## Mg2Pd3Sb (P-3m1), (10-10) surface, 11.7 Å film
r²SCAN results
work function: 4.35 eV

## double perovskite OsCuSr2O6 (100), t_film = 10.7 Å
PBEsol results
remark: doubtful
work function: 4.71 eV

## Ru2LaSi2N (100) (I4/mmm), t_film = 6.1 Å
HSE06 results
work function: 4.34 eV

## NiZrGe (001) (Pnma), t_film = 7.3 Å
PBEsol results
work function: 3.61 eV

## GaTi2Ge3 (010) (Amm2), t_film = 10.9 Å
HSE06 results
work function: 4.60 eV

## Fe2LaC2 (010) (Fddd), t_film = 6.4 Å
PBEsol results
work function: 3.44 eV

## InZnY2 (110) (P4/mmm), t_film = 10.1 Å
HSE06 results
work function: 3.73 eV

## Cu5Au (10-10) (P-62m), t_film = 3.9 Å
r²SCAN+SOC results
remark: doubtful
work function: 4.57 eV

## Au3Ba4 (10-11) (R-3m), t_film = 9.4 Å
SCAN+rVV10 results
work function: 2.55 eV

## CrV4Ti (010) (C2/m), t_film = 10.4 Å
PBEsol results
work function: 4.70 eV

## ZnNiYSi2 (100) (I-4m2), t_film = 7.8 Å
LDA results
work function: 4.11 eV

## Ta2CSeTe (P3m1), sheet, number of layers: 1
rev-vdW-DF2 results
remark: doubtful
work function: 5.16 eV

## Sr2Ir2Si (C2/c), (100) surface, 9.6 Å film
r²SCAN results
work function: 2.78 eV

## TaTiCN (11-20) (R3m), t_film = 7.7 Å
PBEsol results
work function: 3.69 eV

## ZnBa2 (110) (I4/mmm), t_film = 5.7 Å
r²SCAN+SOC results
work function: 2.39 eV

## Cu2Ni5Ti (100) (I4/mmm), t_film = 7.2 Å
LDA results
work function: 4.53 eV